Computed values

Crystal & Space group & Case & Theory & Remark & Result \\
\hline
LiAuC2 & P-6m2 & - & r2SCAN & - & atomic volume 16.1 A^3/atom \\
PbCd4Te5 & Imm2 & (100) surface, 9.2 Å film & PET-OMat-S (machine-learned potential) & - & surface energy per unit area 0.17 J/m2 \\
BaCaZnS3 & Cmcm & Hg on the Zn site (Hg_Zn), substituted fraction x = 1/6 & PBEsol & - & calculated maximum gap around the Fermi energy 1.972 eV; calculated energy gap between occupied and unoccupied states 1.972 eV \\
BaSr2Mg & C2/m & Cd on the Mg site (Cd_Mg), substituted fraction x = 1/8 & r2SCAN & doubtful: it includes the strain energy of another functional's geometry & substitutional energy -0.62 eV \\
chalcopyrite cadmium germanium arsenide & - & Pt on the Ge site (Pt_Ge), substituted fraction x = 1/8 & MACE-MPA-0 (machine-learned potential) & - & substitutional energy 0.28 eV \\
SrSbAsO6 & P312 & - & HSE06 & - & heat of formation -1.86 eV per atom \\
ordered Hf0.5Ti0.5SSe & C2/m & neutral missing S atom (v_S), 36-atom simulation cell, with respect to the elemental phases & r2SCAN+D3(BJ) & - & E_f 3.24 eV \\
Y3NiGa3Sn2 & P-62m & - & PBEsol & - & density of electronic states g(E) within roughly 0.2 eV on either side of the Fermi level 0.484 states/eV per atom; Voigt–Reuss–Hill shear modulus 39.64 GPa; modulus of elasticity (Hill average) 101.5 GPa; elastic constant C11 109.5 GPa; elastic constant C12 62.95 GPa; elastic constant C13 50.18 GPa \\
Ti2SbS & R3m & neutral Sb vacancy, 52-atom cell, from the pure elements & r2SCAN+D3(BJ)-ATM & doubtful & E_f 2.18 eV \\
copper germanium sulfide & Imm2 & Na on the Ge site (Na_Ge), substituted fraction x = 1/5 & HSEsol & - & density of electronic states g(E) within roughly 0.4 eV on either side of the Fermi level 0.286 states/eV per atom \\
BaLaTe2 & R-3m & (11-20) surface plane, 4.6 Å slab & MACE-MPA-0 (machine-learned potential) & - & surface energy per unit area 0.45 J/m2 \\
InAl8 & I4/mmm & (001) surface plane, 6.0 Å slab & r2SCAN+SOC & - & surface energy per unit area 0.93 J/m2 \\
CaMnSb2 & P4/nmm & (100) surface plane, 10.7 Å slab & mBEEF & not the ground state; doubtful: it includes the strain energy of another functional's geometry & surface energy per unit area 0.90 J/m2 \\
Ti2InN & R3m & neutral B in an interstitial position (B_i), 28-atom simulation cell, with respect to the elemental phases & r2SCAN & - & E_f 2.03 eV \\
IrAg2Zn5 & C2/m & neutral N in an interstitial position (N_i), 32-atom simulation cell, with respect to the elemental phases & r2SCAN & - & E_f 1.79 eV \\
Ca2LaIn9 & P4/mmm & Cd on the In site (Cd_In) (site 4 of 4), substituted fraction x = 1/18 & r2SCAN & - & density of electronic states g(E) within roughly 0.4 eV on either side of the Fermi level 0.459 states/eV per atom \\